Computed values

We ran HSE06 on r²SCAN geometries on an In atom (bonded to 6 O; 2.86 Å from the defect) at an O vacancy holding two H (charge +2; as one H on metal and a hydroxyl; the missing O was bonded to 3 In; nearest metals In at 2.2 Å, In at 2.3 Å, In at 2.4 Å, In at 3.2 Å and In at 3.2 Å) in am-In2O3 (remark: such values missed their lab check, which had only other elements; a learned potential made the glass) and found that its ¹¹⁵In C_Q is 209 MHz.
We ran optB86b-vdW on r²SCAN geometries on an interstitial gold atom in titanium diboride (space group P6/mmm) (remark: not checked against measurements; may not be converged with the cell's size; it pushes an atom of B off its site) and found that its E_sol(Au) vs. bulk Au is 11.21 eV.
We ran HSE06 on the oxygen-vacancy pair (O(C)–V(Si)) in beta-carborundum (lowest formation energy configuration for each q) (remark: not checked against measurements) and found that its lowest principal value of the elastic dipole tensor for q = -1, EF = E_VBM (positive = expansive) is -6.0 eV, its intermediate principal component of the defect elastic dipole in charge state -1, Fermi energy at the valence-band maximum, positive for a defect that expands the host is 0.6 eV and its maximum eigenvalue of the elastic dipole tensor Pij for q = -1 and EF = E_VBM (positive = expansive) is 3.2 eV.
We ran r²SCAN ΔSCF on r²SCAN+rVV10 geometries on a C atom (in C5CrO5; bonded to O and Cr; C-O 1.15 Å, C-Cr 1.84 Å) of the adsorbed product of the step Cr(CO)6 → Cr(CO)5* + CO on surface-hydroxylated m-HfO2(-111) (2.3 OH_t and 2.3 OH_br per nm²) (surface coverage 0.76 nm⁻²) (remark: its lab check passed, but had no case like this; the product may have lower forms; less sure, as electrons probably drifted into a level that the hole pulls down) and found that its C 1s core-level binding energy (CLBE, from the surface's pre-adsorption vacuum level, aligned to one measured peak) is 291.80 eV.
When the vapor-phase conversion of Ga(CH3)3 and NH2 into Ga(CH2)(CH3)2 and NH3 by an abstraction mechanism is calculated with ωB97X-D3(BJ), the length of the reacting C–H bond in the first reactant is 1.10 Å, the Mayer bond order (MBO) of the reactive C–H bond in the first reactant is 0.95, the Hirshfeld charge of Ga in the first reactant is 0.52 e and the first-reactant Hirshfeld net charge on the reacting C is -0.29 e.
When a Ga atom (bonded to 4 O; 2.98 Å from the defect) at interstitial H (charge -1; as H on metal; nearest metals In at 1.9 Å, In at 2.1 Å, Ga at 2.8 Å, In at 3.0 Å and Ga at 3.0 Å) in amorphous 1:4:1 indium-gallium-zinc oxide is calculated with LAK on r²SCAN geometries (remark: such values missed their lab check; a learned potential made the glass; usually not the lowest form at this charge), the nuclear quadrupole coupling constant C_Q of ⁷¹Ga is 14.2 MHz.
When diamond(100)-(2×1), with one H on each dimer atom, after replacing 11.9 H per nm² by F (1.01 nm² cell) is calculated with r²SCAN+rVV10 (remark: this method missed its lab check on level shifts), the E_HOMO of the slab's top half (vs. vacuum level) is -7.57 eV and the E_CBM − E_vac for the slab's top half is -2.31 eV.
We ran r²SCAN with half a core hole on an O atom (neighbours Ga at 1.85 Å (which has 4 O), Ga at 1.87 Å (4 O), Zn at 2.00 Å (3 O), Zn at 2.43 Å (4 O); 3.48 Å from the defect) at an O vacancy (charge 0; the missing O was bonded to 2 Ga and 1 Zn; nearest metals Ga at 1.4 Å, Zn at 1.8 Å, Ga at 2.1 Å, Ga at 3.3 Å and Zn at 3.3 Å) in amorphous Ga-Zn oxide (Ga:Zn = 1:1) (1 eV broadening, energy scale calibrated to ZnO's measured peak) (remark: such values missed their lab check; a learned potential made the glass) and found that its onset energy of the oxygen K-edge NEXAFS spectrum at the 0.25 Mb level is 532.47 eV, its centroid energy of the O K-edge absorption spectrum between 528 and 548 eV is 539.21 eV and its O K-edge absorption peak energy (single peak) is 537.8 eV.
We ran r²SCAN+rVV10 on a free-standing (001) slab of polar orthorhombic (Pca21) Hf0.5Zr0.5O2 with 6 cation layers (P ∥ c, Hf/Zr layer-ordered, 1×2 supercell, passivated by 2 OH⁻ on the +P face and 2 H⁺ on the −P face, 1 Ca_Hf + 1 V_O per 53 Å², dopants in the top cation layer of the −P face) (remark: not checked against measurements; sensitive to the arrangement of H; the k-mesh can miss a band edge) and found that its ionisation potential at the positive polar surface is 6.68 eV, its IP on the negative side of the polarization is 6.53 eV, its electron affinity (EA) on the face with positive polarisation charge is 2.65 eV, its Eea (negatively polarised face) is 2.50 eV and its calculated energy band gap (counting any surface states) is 4.03 eV.
We ran a mean-field microkinetic model on r²SCAN+rVV10//rev-vdW-DF2 (worse than guessing on published processes) on thermal ALD of Mo5Si3 on Si-terminated Mo5Si3(110) from Mo(CO)6, then Si3H8 (doses: 10 Pa for 2 s then 100 Pa for 10 s, with 5 s purges) (remark: this model missed its lab check; growth from the precursor alone may be false; the model has no sink for the precursor's carbon, so any that stays limits growth; no growth of Mo5Si3, with solid SiC favoured; that may be false, as this functional puts deposition too far uphill) and found that its net Mo loading per cycle at T = 100 °C is 0.00 atoms/nm², its net Si loading per cycle at T = 100 °C is 0.00 atoms/nm², its net Mo loading per cycle at T = 200 °C is 0.00 atoms/nm², its net Si loading per cycle at T = 200 °C is 0.00 atoms/nm², its net Mo loading per cycle at T = 300 °C is 0.059 atoms/nm² and its net Si loading per cycle at T = 300 °C is 0.12 atoms/nm².
We ran HSE06 on hydrogen interstitial (H_i) in a-In-Sn-Zn-O with In:Sn:Zn = 3:1:2 (S2 (145-atom structural model)) (remark: a learned potential made the glass; not checked against measurements; the RPA puts such levels lower in energy) and found that its +1/-1 charge-state transition level measured downward from the CBM (each charge at its preferred site, non-hydride configurations excluded at -1) is -1.16 eV and its depth of the thermodynamic transition level ε(+1/-1) below the CBM, using the most stable site for each charge is -0.75 eV.
When the tin-vacancy pair (Sn(Ga)–V(As)) in zincblende gallium monoarsenide (charge +1, spin 1/2, about Cs symmetry, nucleus: Sn with 3 As at 2.71 to 2.73 Å, part of the defect, 3.32 Å from the atom with the most spin) is calculated with HSE06 (remark: this charge is never the stable one; the isotropic part lacks core polarization), the A(¹¹⁹Sn) principal value (smallest in magnitude) is -2496 MHz, the principal ¹¹⁹Sn hyperfine coupling constant of intermediate magnitude is -2593 MHz and the A(¹¹⁹Sn) principal value (largest in magnitude) is -2690 MHz.
We ran rev-vdW-DF2 on r²SCAN+rVV10 geometries on one CH4 molecule in amorphous SiC:H with a hydrogen content of 42 at.% (simulation cell Si40C44H60) (at one cell's bottleneck, in a ring of 9 Si and 9 C atoms, centred 1.29 Å from the nearest atom of the undisturbed glass, closest contact H to H 1.69 Å) (remark: not checked against measurements; the glass is a bond-switching model) and found that its Ea for permeation (highest transition state on the easiest route through the glass vs. the free gas) is 2.71 eV and its diffusion activation energy ED (maximum along the most favourable pathway through the glass, measured from the most stable site) is 2.53 eV.
When an O atom (bonded to 1 In, 1 Ga and 1 Zn at 1.95 to 2.10 Å) in amorphous 1:3:2 indium-gallium-zinc oxide (undefected host, quenched structure no. 8) is calculated with r2SCAN (remark: such values missed their lab check; a learned potential made the glass), the oxygen-17 quadrupolar coupling C_Q is 4.75 MHz and the EFG tensor asymmetry is 0.24.
We ran PBEsol ΔSCF on r²SCAN+rVV10 geometries on a surface N atom (bonded to 2 H and 3 Ti; donating an H bond to Cl, donating an H bond to N; 0.2 Å above the adsorbate-free surface's top heavy atom) beside intact adsorbed AlCl3 on TiN(111), with a full layer of NH in the places of the next N (coverage 1.08 per nm²) (remark: its lab check passed, but had no case like this; an idealized termination; a bond of the surface opens) and found that its N 1s BE (vs. EF, one-point calibration to experiment) is 398.00 eV and its N 1s binding energy shift relative to the substrate peak is 0.56 eV.
We ran r2SCAN on a Ga atom (neighbours O at 1.81, 1.83, 1.86 and 1.88 Å; nearest metal Zn at 3.01 Å) in amorphous 3:1:1 indium-gallium-zinc oxide (undefected host, quenched structure no. 8) (remark: not checked against measurements; a learned potential made the glass) and found that its initial-state Ga 1s core-level shift (CLS) from the mean Ga binding energy in the defect-free film is -0.38 eV.
We ran HSE06 on r²SCAN geometries on an O atom (bonded to 2 In and 2 Ga at 1.85 to 2.29 Å) in amorphous In-Ga oxide (In:Ga = 2:1) (defect-free, quenched sample 8) (remark: such values missed their lab check; a learned potential made the glass) and found that its oxygen-17 quadrupolar coupling C_Q is -2.45 MHz.
We ran LDA on polar Pca2₁ ZrO2 with cation-site fractions of 6.25% Sc and 6.25% V (stress-free, one Zr28Sc2V2O64 SQS, homogeneous ferroelectric reversal, oxygen shifting across the cation planes via the Pbcm phase) (remark: the same calculation in r2SCAN+rVV10 missed its lab check; real films switch at far lower fields) and found that its intrinsic switching field from the maximum slope of the energy path, forward is 11.7 MV/cm and its Ec (intrinsic, max. path slope, backward) is 10.5 MV/cm.
When the gas-phase reaction WCl5(AsH3) → WCl5 + AsH3 is calculated with ωB97M-V//PBE0-D3(BJ) (remark: this method missed its lab check; spin-orbit coupling is treated only roughly), the Gibbs free energy of reaction at 298 K and 1 bar is 3 kJ mol⁻¹ and the Gibbs free energy of reaction at 500 K and 1 bar is -27 kJ mol⁻¹.
When gaseous Sb(OEt)2 (name: diethoxoantimony) is calculated with binary-encounter-Bethe (BEB) theory on G0W0 levels//ωB97X-D3(BJ) (remark: this method missed its lab check), the maximum total electron ionization cross section σ_max is 20.0 Å².
We ran r²SCAN+rVV10 on a short-circuited Ni(001)/PbZr0.5Ti0.5O3(001)/Ni(001) capacitor with a tetragonal P4mm film (16 cation planes thick, ending in (Zr,Ti)O2 below and PbO above, ordered alloy, fcc Ni strained to fit the film, single domain, at the top electrode) (remark: this method missed its lab check; an interface reacted; carriers spilled into the film in r2SCAN+rVV10, so barriers and fields reflect a pinned band edge, not the interface; includes any change in the interface's bonding) and found that its switching-induced shift of the electron injection barrier (P away from minus toward the electrode) is -0.01 eV and its screening length λ_eff is 0.000 Å.
We ran rev-vdW-DF2 on Ni(dmap) adsorbed on Ni/Si-terminated NiSi(111) precovered with 10.4 O per nm² (1.54 nm² cell, dmap: 1-dimethylamino-2-propoxide) (remark: this method missed its lab check on clean surfaces; the surface itself rearranges; the layer rearranges into a lower form than its reference; the layer has a lower arrangement that the search missed; may include a further rebuilding of the surface; the clean surface's cell may differ in width; it binds differently on the clean surface) and found that its change in E_ads with respect to the pristine surface (positive = less strongly bound) is 0.14 eV.
We ran r2SCAN on an O atom (bonded to 2 In and 2 Zn; 3.53 Å from the defect) at an O vacancy holding two H (charge +2; as one H on metal and a hydroxyl; the missing O was bonded to 3 In and 1 Zn; nearest metals In at 2.1 Å, In at 2.1 Å, Zn at 2.5 Å, In at 2.6 Å and Zn at 3.2 Å) in amorphous 2:1:3 indium-gallium-zinc oxide (remark: not checked against measurements; a learned potential made the glass; without the cell's charged background, about 0.2 eV higher per unit of positive charge; with the core hole its sign may differ) and found that its initial-state O 1s core-level shift (CLS) from the mean O binding energy in the defect-free film is -0.23 eV and its initial-state oxygen 1s core-electron binding energy minus that of the same atom without the defect is 0.05 eV.
We ran HSE06 ΔSCF on r²SCAN geometries on an O atom (neighbours Ga at 1.83 Å (which has 4 O), In at 2.11 Å (5 O), In at 2.13 Å (4 O); 2.59 Å from the defect) at an O vacancy holding one H (charge +1; as H on metal; the missing O was bonded to 3 In; nearest metals In at 2.0 Å, In at 2.1 Å, In at 2.4 Å, Ga at 3.1 Å and Zn at 3.3 Å) in amorphous 2:3:1 indium-gallium-zinc oxide (remark: not checked against measurements; a learned potential made the glass; without the cell's charged background, about 0.2 eV higher per unit of positive charge) and found that its O 1s binding energy relative to the average for oxygen in the defect-free film is -0.01 eV.